Computed values

At the ωB97X-D3(BJ) level, the protonolysis reaction WCl₄F₂(g) + HF(g) → WCl₃F₃(g) + HCl(g) shows a length of the newly formed W–F bond in the first product of 1.84 Å, a Mayer bond order of the new W-F bond in the first product of 1.09, a partial atomic charge (Hirshfeld) on W in product 1 of 0.76 e, a H-Cl bond length in the second product (bond formed by the reaction) of 1.28 Å and a Mayer bond order of the new H-Cl bond in the second product of 0.99.